| compound | case | functional | remark | ground-state intrinsic atomic orbital charge q<sub>IAO</sub> of S [e] |
|---|---|---|---|---|
| a-Al<sub>2</sub>O<sub>3</sub>/a-In<sub>3</sub>GaZn<sub>2</sub>O<sub>8</sub> stack | added S atom (bonded to 2 O at 1.64 to 1.66 Å with an angle of 98°; 1.3 Å into the amorphous In3GaZn2O8 from the interface) at an O vacancy with added S (charge +4; 1.3 Å into the amorphous In3GaZn2O8 from the interface) in a stack | HSE06 | one small model of the interface; includes a wider rearrangement of the stack; atoms move off their sites; the passivant doesn't stay bonded at the defect | 0.77 |